{"formula": "CSe₂", "sg": "P4₂/mnm", "xc": "rVV10", "average volume per atom [Å³/atom]": 29.4}
{"formula": "MgHg₅S₆", "sg": "C222", "xc": "HSE06", "calculated band gap [eV]": 1.04}
{"formula": "C₂₀H₁₄N₂S₆", "sg": "P2₁/c", "xc": "HSE06+D3(BJ)", "remark": "without LO-TO splitting", "highest-frequency Γ mode without LO–TO splitting [cm^-1]": 3222}
{"formula": "SbAsSe", "sg": "P4/nmm", "xc": "PBEsol", "frequency of the lowest Γ-point optical mode (negative values denote imaginary frequencies) [cm^-1]": -115.1}
{"formula": "Ba3SrTaNbO9", "sg": "P3m1", "case": "+3% biaxial strain in the (0001) plane", "xc": "HLE17", "calculated lowest direct bandgap [eV]": 3.225}
{"formula": "ZrTiS₆", "sg": "P1̄", "xc": "r²SCAN", "CBM effective mass [m_0]": 0.90}
{"formula": "Y₄Hf₂As₅P", "sg": "Cm", "case": "+2.4% uniaxial strain along [010]", "xc": "r²SCAN", "length of lattice vector a [Å]": 20.60, "b-axis length [Å]": 4.070, "lattice parameter c [Å]": 6.851, "density [g/cm3]": 6.836, "average nearest-neighbor distance [Å]": 2.778, "min. Y–1NN distance [Å]": 2.836}
{"formula": "Hf₃Te₂", "sg": "I4/mmm", "case": "-1.2% biaxial strain in the (001) plane", "xc": "HSE06+D3(BJ)", "average volume per atom [Å³/atom]": 22.5}